{"formula": "pristine monoclinic HfO2(-111)", "case": "one impact of a neutral 25 eV Br atom, normal incidence, impact line 0.80 Å from an O atom 1.2 Å below the top and 1.59 Å from a Hf atom 1.2 Å below the top, slab at 0 K, at peak force on the projectile", "xc": "RPBE on r2SCAN geometries", "remark": "not checked against measurements; one trajectory, not a mean", "potential energy U, with U = 0 for the slab at rest and the projectile infinitely far away [eV]": 11.89}